Computed values

Formula; Space group; Method; Relative total energy ΔE in the α-NaFeO2 structure [meV/atom]
chalcopyrite MgGeSb2; -; DFT-r2SCAN; 168
tetragonal AlNaO2; I-42d, tetragonal; r²SCAN+rVV10; -6